Calculated properties

Within LAK with a full core hole on r2SCAN geometries, an O atom (neighbours Zn at 1.97 Å (which has 4 O), In at 2.07 Å (6 O), In at 2.14 Å (5 O)) in amorphous InGaZnO4 of low density (5.24 g/cm³) (defect-free, quenched sample 3, 1 eV broadening, energy scale calibrated to ZnO's measured peak) (remark: such values missed their lab check; a learned potential made the glass) is found to have a 5th peak energy in O K-XANES (of 5 peaks) of 547.0 eV.